Computed values

formula; symmetry; method; remark; undoped electrical conductivity over relaxation time at 300 K [×10¹⁸ per Ω m s]; undoped electrical conductivity over relaxation time at 600 K [×10¹⁸ per Ω m s]; undoped electrical conductivity over relaxation time at 900 K [×10¹⁸ per Ω m s]
LaY2In3Te6; C2/m; r²SCAN+SOC; The undoped crystal's own electrons and holes change the coefficient by 10 μV/K or more up to 10¹⁸ per cm³ at 300 K, up to 10¹⁹ at 600 K and up to 10¹⁹ at 900 K, and the second set's often at heavier doping and lower temperature too. Those values hang on the gap, and on giving electrons and holes the same relaxation time. r2SCAN usually makes a gap too narrow. HSE06 gives these bands a gap of 0.28 eV; 0.079; 1.0; 2.9